Relaxed structures from a DFT study of the aqueous cleavage of the Si-Ge bond of Si(OH)-Ge at a corner of a ten-atom cage cut from silicon and capped with H, as on a (111) face, with Si elsewhere (a cluster model of SiGe) by F⁻; 3 further explicit waters

They can include metastable forms and fragments. Learned potentials proposed many of the starting structures.

The reactants' complex (1 F, 1 Ge, 22 H, 4 O and 9 Si atoms, charge -1, singlet), relaxed in B3LYP-D4 in a continuum of water:
37
pbc="F F F"
O 2.405 -1.205 -0.681
Si 1.087 -0.211 -0.48
Si 0.527 0.662 -2.587
Si -1.326 2.095 -2.424
Si -0.817 3.865 -0.971
Si -0.307 3.013 1.155
Si -2.165 1.843 1.984
Si -2.701 0.076 0.538
Si -3.188 0.936 -1.589
Ge -0.822 -1.404 0.363
Si 1.541 1.572 0.99
F 2.946 -2.691 1.251
O 1.71 -3.577 -2.118
O 1.354 -4.604 0.49
O 2.158 -1.764 3.562
H 2.665 -1.787 0.116
H 1.682 1.418 -3.151
H 0.217 -0.452 -3.527
H -1.645 2.638 -3.777
H -1.979 4.793 -0.878
H 0.343 4.638 -1.498
H 0.025 4.138 2.078
H -3.322 2.774 2.108
H -1.86 1.313 3.342
H -3.885 -0.662 1.065
H -3.549 -0.175 -2.514
H -4.353 1.862 -1.516
H -0.521 -2.013 1.752
H -1.187 -2.572 -0.583
H 1.87 1.047 2.347
H 2.727 2.339 0.513
H 1.52 -4.05 -1.278
H 2.003 -2.699 -1.799
H 0.468 -4.346 0.784
H 1.956 -3.888 0.838
H 1.969 -0.825 3.423
H 2.455 -2.095 2.672

The products' complex (1 F, 1 Ge, 22 H, 4 O and 9 Si atoms, charge -1, singlet), relaxed in B3LYP-D4 in a continuum of water:
37
pbc="F F F"
O 0.258 -2.015 2.35
Si 1.187 -1.569 1.138
Si 1.954 0.673 1.356
Si 2.485 1.79 -0.647
Si 2.917 0.256 -2.367
Si 0.978 -0.976 -2.833
Si -0.751 0.479 -3.467
Si -1.224 2.048 -1.789
Si 0.741 3.226 -1.285
Ge -2.112 0.994 0.168
Si 0.315 -2.25 -0.967
F 2.632 -2.394 1.159
O -2.198 -2.93 1.937
O -3.25 -0.812 3.446
O -0.59 -0.29 4.172
H -1.077 0.031 0.771
H 0.962 1.498 2.105
H 3.194 0.643 2.189
H 3.703 2.627 -0.427
H 4.015 -0.665 -1.958
H 3.366 0.978 -3.591
H 1.247 -1.894 -3.98
H -1.973 -0.314 -3.781
H -0.359 1.209 -4.707
H -2.248 3.007 -2.297
H 1.158 4 -2.49
H 0.483 4.205 -0.192
H -3.379 0.182 -0.167
H -2.463 2.046 1.24
H -1.176 -2.278 -0.932
H 0.759 -3.657 -1.203
H -2.379 -2.812 0.993
H -1.254 -2.607 2.06
H -2.368 -0.517 3.768
H -3.015 -1.576 2.872
H -0.305 0.588 3.879
H -0.229 -0.924 3.48

An intermediate (1 F, 1 Ge, 22 H, 4 O and 9 Si atoms, charge -1, singlet), relaxed in B3LYP-D4 in a continuum of water:
37
pbc="F F F"
O -2.396 -0.586 -1.453
Si -1.648 -0.301 0.019
Si -0.474 1.723 0.134
Si 1.264 1.74 1.721
Si 0.666 0.382 3.536
Si 0.573 -1.863 2.867
Si 2.639 -2.488 1.945
Si 3 -1.186 0.034
Si 3.301 0.998 0.82
Ge 0.915 -1.194 -1.204
Si -1.204 -2.175 1.353
F -3.077 0.185 0.802
O -1.994 2.475 -3.692
O -1.139 -0.147 -3.821
O -4.056 1.524 -2.148
H -1.862 -0.533 -2.287
H 0.072 2.086 -1.205
H -1.399 2.841 0.509
H 1.418 3.144 2.21
H 1.662 0.537 4.635
H -0.656 0.809 4.077
H 0.289 -2.702 4.071
H 3.703 -2.328 2.981
H 2.586 -3.94 1.605
H 4.267 -1.639 -0.626
H 3.691 1.92 -0.287
H 4.363 1.11 1.864
H 1.395 -0.431 -2.517
H 0.949 -2.668 -1.785
H -0.935 -3.38 0.519
H -2.401 -2.519 2.187
H -1.377 2.965 -3.126
H -2.756 2.251 -3.102
H -1.362 0.817 -3.841
H -0.188 -0.179 -3.616
H -4.267 2.024 -1.345
H -3.562 0.731 -1.83

An intermediate (1 F, 1 Ge, 22 H, 4 O and 9 Si atoms, charge -1, singlet), relaxed in B3LYP-D4 in a continuum of water:
37
pbc="F F F"
O -1.159 -1.955 1.911
Si 0.296 -1.542 1.211
Si 0.421 -1.99 -1.086
Si 1.957 -0.643 -2.253
Si 3.685 -0.002 -0.805
Si 2.85 1.44 0.844
Si 1.819 3.285 -0.178
Si 0.006 2.513 -1.442
Si 0.958 1.268 -3.181
Ge -1.144 0.922 -0.014
Si 1.411 0.232 2.261
F 1.187 -2.853 1.783
O -3.021 -0.205 2.757
O -4.439 -0.808 0.462
O -3.124 -3.242 0.455
H -2.673 0.69 2.612
H -0.921 -1.915 -1.729
H 0.881 -3.404 -1.286
H 2.544 -1.48 -3.344
H 4.295 -1.206 -0.171
H 4.762 0.683 -1.576
H 3.996 1.911 1.682
H 2.845 4.016 -0.979
H 1.367 4.222 0.893
H -0.697 3.698 -2.035
H -0.081 0.824 -4.158
H 1.986 2.015 -3.965
H -1.827 1.95 0.99
H -2.423 0.651 -0.925
H 0.445 1.151 2.925
H 2.273 -0.311 3.361
H -3.622 -0.357 1.985
H -1.782 -1.247 2.229
H -3.915 -0.248 -0.138
H -4.028 -1.703 0.375
H -2.777 -3.48 -0.418
H -2.35 -2.88 0.948

A reactant or product on its own (1 Ge, 16 H, 1 O and 9 Si atoms, singlet), relaxed in B3LYP-D4 in a continuum of water:
27
pbc="F F F"
O -2.945 -1.892 1.691
Si -1.679 -1.04 0.986
Si 0.013 -0.554 2.547
Si 1.805 0.537 1.488
Si 1.036 2.537 0.53
Si -0.632 2.065 -1.052
Si 0.269 0.694 -2.731
Si 1.049 -1.311 -1.795
Si 2.697 -0.834 -0.195
Ge -0.775 -2.444 -0.728
Si -2.419 0.97 0.01
H -3.428 -1.461 2.414
H -0.528 0.317 3.629
H 0.493 -1.815 3.18
H 2.862 0.84 2.497
H 2.168 3.249 -0.127
H 0.489 3.428 1.592
H -1.123 3.337 -1.657
H -0.771 0.402 -3.758
H 1.389 1.408 -3.406
H 1.617 -2.182 -2.864
H 3.847 -0.141 -0.842
H 3.204 -2.101 0.401
H -1.867 -2.778 -1.77
H -0.28 -3.775 -0.117
H -3.495 0.682 -0.981
H -2.996 1.862 1.056

A reactant or product on its own (1 F, 1 Ge, 17 H, 1 O and 9 Si atoms, singlet), relaxed in B3LYP-D4 in a continuum of water:
29
pbc="F F F"
O -2.411 -2.019 2.339
Si -1.446 -2.153 1
F -1.574 -3.693 0.446
Si -2.486 -0.714 -0.544
Si -1.817 1.515 -0.173
Si -0.394 2.242 -1.892
Si 1.629 1.053 -1.92
Ge 1.289 -1.234 -2.537
Si 2.666 1.213 0.179
Si 1.257 0.474 1.905
Si -0.73 1.726 1.898
Si 0.79 -1.824 1.675
H -2.099 -2.362 3.192
H -2.195 -1.129 -1.94
H -3.953 -0.835 -0.314
H -3.038 2.372 -0.172
H -0.099 3.689 -1.693
H -1.087 2.094 -3.202
H 2.527 1.664 -2.944
H 0.363 -1.945 -1.533
H 2.633 -1.992 -2.561
H 0.64 -1.33 -3.932
H 3.921 0.411 0.189
H 3.031 2.635 0.435
H 1.956 0.677 3.207
H -0.409 3.159 2.142
H -1.627 1.262 2.993
H 0.911 -2.479 3.01
H 1.749 -2.478 0.748
